DFT results

Calculations on C12H12Br2N8 [C2/c] with r2SCAN+rVV10 yield an electron effective mass m_e* at 6° from a of 5.0 m_0, an electron effective mass along the b axis of 12 m_0 and a conduction-band effective mass at 6° from the normal to the (001) plane of 18 m_0.
Calculations on NbNi7Pt4 [P-1] with DFT (r2SCAN) yield a Pt spin moment magnitude (with SOC) of 0.19 μ_B and a total spin magnetic moment with spin-orbit coupling of 4.57 μB per formula unit.